Simulation summary

| Compound | Symmetry | System | Method | Remark | Result | measured |
|---|---|---|---|---|---|---|
| hexagonal GST147 | P-3m1, #164 | - | HSEsol | - | theoretical widest gap near the Fermi level 0.511 eV; theoretical gap between filled and empty levels 0.511 eV | GeSb4Te7 (amorphous): optical gap = 0.5 eV (film, optical transmission) |
| tetragonal Hf2Ge | I4/mcm, #140 | (1 0 0) surface plane, film 6.5 angstroms in thickness | PBEsol | - | work function 3.16 eV | - |
| orthorhombic Co3Fe2Mn | Cmmm, #65 | (0 1 0) surface plane, film 8.0 angstroms in thickness | r2SCAN | - | work function 4.81 eV | - |
| Au3Cu2 | - | (001) film, about 13 Å thick ({111} on the underlying tetragonal axes), with Ag for the outermost Au | LDA | - | theoretical band gap 0.00 eV | - |
| tetragonal EuBa3H4Cl4 | I4mm, #107 | - | r2SCAN | - | theoretical band gap 0.73 eV | - |
| HfCuSiAs | P4/nmm | (100) surface, 5.4 Å film | r2SCAN | - | surface energy 1.92 J/m2 | - |
| orthorhombic Zn3ScMg | Cmcm, #63 | (0 0 1) surface plane, film 8.7 angstroms in thickness | OFR2 | doubtful: it includes the strain energy of another functional's geometry | surface energy 1.37 J/m2 | - |
| orthorhombic ordered CdS0.625Se0.125Te0.25 | Pmm2, #25 | Te-site P (P_{Te}), site fraction 1/4 | r2SCAN | doubtful: the moment doesn't fit the electron count, so bands are partly filled on this k-mesh | net spin moment of the cell 0.888 μB; largest spin moment on one atom 0.230 μB | - |
| tetragonal InZn2Au2 | I4/mmm, #139 | - | PET-OMat-S (machine-learned potential) | - | energy of formation -0.19 eV/atom | - |
| cubic stannic oxide | Fd-3m, #227 | - | r2SCAN | - | bulk modulus 96 GPa | SnO2 (rutile, P42/mnm): bulk modulus = 212.3 GPa |
| orthorhombic K2P3 | Fmmm, #69 | neutral P vacancy defect (Vac_{P}) (4-fold site), 30-atom supercell, P-rich conditions | LDA | doubtful: it includes the strain energy of another functional's geometry | defect formation energy 1.21 eV | - |
| hexagonal SnV4C2Se | P-6m2, #187 | C-site P (P_{C}), site fraction 1/8 | PET-MAD-S 1.6 (machine-learned potential) | - | substitution energy 0.32 eV | - |
| tetragonal AgAu5Sb | P4/mmm, #123 | neutral Sb vacancy defect (Vac_{Sb}), 28-atom supercell | r2SCAN+rVV10 | - | density of states within about 0.4 eV of the Fermi level 0.345 states/eV per atom | - |
| monoclinic TaHf2TiSe8 | C2/m, #12 | Se-site Te (Te_{Se}) (next to 1 Hf and 2 Ta), site fraction 1/24 | HISS | - | density of states within about 0.4 eV of the Fermi level 0.260 states/eV per atom | - |
| Mg4YCu | Cmmm | Pb substituting for Mg (site 2 of 6), 1 in 32 | r2SCAN | - | density of states within about 0.4 eV of the Fermi level 0.488 states/eV per atom | - |
| Ag7Sn3 | C2/m | - | HSE06 | - | density of states within about 0.4 eV of the Fermi level 0.274 states/eV per atom | - |
| triclinic MoWTi2C3 | P1, #1 | Ti-site Hf (Hf_{Ti}) (site 2 of 2), site fraction 1/8 | BEEF-vdW | doubtful: it includes the strain energy of another functional's geometry | substitution energy 0.16 eV | - |
| trigonal NbTaSrBa3O9 | P3m1, #156 | - | r2SCAN | doubtful: two programs disagree under PBEsol | mean electron mass 0.94 m_e | - |
| tetragonal Au4Ni | I4/m, #87 | (1 0 1) surface plane, film 10.0 angstroms in thickness | PBEsol | - | theoretical band gap 0.00 eV | - |
| Cs2IrOCl5 | Cmcm | (001) surface, 4.3 Å film | HISS | - | theoretical band gap 3.42 eV | - |
| trigonal Al6Cu2CoIr | P3m1, #156 | - | PBEsol | - | density of states within about 0.4 eV of the Fermi level 0.286 states/eV per atom; shear modulus (Hill average) 80.88 GPa; Young's modulus (Hill average) 202.6 GPa; elastic constant C11 237.0 GPa; elastic constant C12 93.70 GPa; elastic constant C13 67.74 GPa | - |
| rhombohedral Mo4W2TaTi | R-3m, #166 | - | PET-OMat-S (machine-learned potential) | - | elastic constant C44 89.66 GPa; Poisson's ratio (Hill average) 0.342 | - |
| orthorhombic PbClBr | Pnma, #62 | (1 1 0) surface plane, film 3.9 angstroms in thickness | HSEsol | - | theoretical smallest direct gap 4.179 eV | - |
| Cu2SnBr6 | R-3 | - | r2SCAN+D3(BJ) | - | mean electron mass 0.23 m_e | - |
| A15 V3Pd | Pm-3n | Nb substituting for V, 1 in 24 | r2SCAN+SOC | doubtful: it includes the strain energy of another functional's geometry | substitution energy 0.20 eV | - |
| monoclinic Al5Cu7Ti | C2, #5 | Al-site Si (Si_{Al}) (next to 6 Cu), site fraction 1/10 | HSE06 | - | substitution energy 0.17 eV | - |
| CoNi3 | R-3m | (11-20) surface, 4.9 Å film | PBEsol | - | surface energy 2.80 J/m2 | - |
| cubic PtRhSi | F-43m, #216 | neutral antisite Pt on the Rh sublattice (Pt_{Rh}), 48-atom supercell, referenced to the pure elements | MS-PBEl | doubtful: it includes the strain energy of another functional's geometry | defect formation energy -0.05 eV | - |
| trigonal PtSnHfS6 | P312, #149 | - | r2SCAN+rVV10 | doubtful | hole mass (harmonic mean over directions) 1.108 m_e | - |
| rhombohedral ZnZr2N | R-3m, #166 | (11-20) surface plane, film 6.5 angstroms in thickness | vdW-DF-cx | - | density of states within about 0.2 eV of the Fermi level 0.722 states/eV per atom | - |
| trigonal ordered HfTe1.75S0.25 | P3m1, #156 | - | r2SCAN+D3(BJ) | - | density of states within about 0.4 eV of the Fermi level 0.166 states/eV per atom; energy of mixing from HfS2 and HfTe2 in the P-3m1 structure 9.717 meV/atom | - |
| monoclinic AuKRbSb | P21/m, #11 | - | r2SCAN | - | lattice constant a 6.367 Å; lattice constant b 6.733 Å; lattice constant c 7.035 Å | - |